First-principles data

With r²SCAN, static, by perturbation theory, we obtain for NaBiTi2O6 [Pc, monoclinic] a static second-harmonic d coefficient for like polarizations in the most favorable direction of 24.12 pm/V and a d_powder(ω = 0) of 15.57 pm/V.